Simulation summary

## KMnVO4 [P-3]
r2SCAN+U results
density ρ: 3.06 g/cm³

## N2S3Br [P-1]
r2SCAN+D4 results
density ρ: 2.73 g/cm³
signed distance to the hull of all other phases (positive above): 383 meV/atom

## KCaZr2F11 [Immm]
DFT-r2SCAN results
density ρ: 3.41 g/cm³
cohesive energy (E_coh): 5.57 eV atom⁻¹

## CoFe4GaO8 [R3m]
r2SCAN+U results
density ρ: 5.31 g/cm³
signed distance to the hull of all other phases (positive above): 34 meV/atom